According to HSE06, LaSb (space group P63/mmc) (remark: doubtful: it includes the strain energy of another functional's geometry) has a ΔE relative to Pm-3m of -75.32 meV atom⁻¹.